According to r2SCAN+rVV10 with HSE06 band edges, R32 Ni3Se2(10-11) on P42/mnm FeGa3(001) (remark: this method failed a lab check: a barrier's change between two metals on one substrate) has a Φ_Bn of 0.40 eV and a Φ_Bp of 0.52 eV.

According to r2SCAN with HSE06 band edges, a Pt3Pb contact to 6H-SiC (0001) (remark: this method failed its lab check) has a Φ_Bn of 1.30 eV and a Φ_Bp of 1.61 eV.